DFT results

- Al₄Ga₄N₅P₃ (Pm): SevenNet-0 (machine-learned potential) shear modulus (VRH average) 45.39 GPa, modulus of elasticity (Hill average) 118.6 GPa, νH 0.306, Vickers hardness (empirical model) 6.853 GPa
- Zn₂HgMg₂Te₅ (R3m): DFT-PBE volume per atom 33 Å³ per atom
- MgCdZn2S4 (P3m1): PET-MAD-S 1.6 (machine-learned potential) volume per atom 22 Å³ per atom
- ReSTe (I-4m2), neutral S vacancy, 24-atom cell: DFT-PBE average nearest-neighbor outward relaxation at the defect site -0.025 angstrom, maximum host-atom displacement Δr_max 0.059 angstrom
- CrFe2 (Fmmm): DFT-PBEsol (remark: not the ground state) volume per atom 11 Å³ per atom
- Ga₂Ag₂S₃Se (P1): DFT-PBE volume per atom 23 Å³ per atom
- ZrTiN₂ (R3̄m), neutral N-site vacancy (V_N), 28-atom simulation cell: PW91 DOS near EF (about ±0.4 eV) 0.408 states/eV per atom
- SnHfS₄ (C2/m): DFT-PBEsol (remark: doubtful: it includes the strain energy of another functional's geometry) formation enthalpy -1.0 eV per atom